- amorphous SiO2 with 4.1 OH per nm², reaction O-H* + HfCp2Me2 → O-Hf(C5H5)2Me* + CH4 (HfCp2Me2 = bis(cyclopentadienyl)dimethylhafnium) at a full inhibitor layer of butylphosphonic acid (bound by BuPO3H2 + OH* → PC4H10O3* + H2O; 3.4 per nm²), 1.45 nm² cell, gas at 10 Pa: transition-state theory on ωB97M-V//r2SCAN+rVV10 (remark: not checked against measurements; from a constrained structure, not a true saddle; one patch of a glass that a learned potential made; the slab has a lower form; with estimated vibrations) log10[k(250 °C)/s⁻¹] for the adsorbed precursor state reacting -18.5
- β-Si3N4(0001) with 6.0 OH and 6.0 NH per nm², carrying the product of O-H* + Ru(tmm)(CO)3 → O-Ru(CO)3(tmm·H)*, reaction Ru(CO)3(tmm·H)* + H2 → RuH(CO)3* + tmm·H2, 1.50 nm² cell, gas at 10 Pa: transition-state theory on rev-vdW-DF2//r2SCAN+rVV10 (remark: not checked against measurements; the slab has a lower form; with estimated vibrations) log10[k(250 °C)/s⁻¹] for the adsorbed precursor state reacting -0.8